Computed values

DFT (PBEsol) run on Fe-Ru compound FeRu3 [Pmm2] finished: atomic volume = 12.6 A^3/atom
r2SCAN meta-GGA run on IrMn7 [Fm-3m], +1% uniaxial strain along [001] (remark: doubtful) finished: atomic volume = 15.1 A^3/atom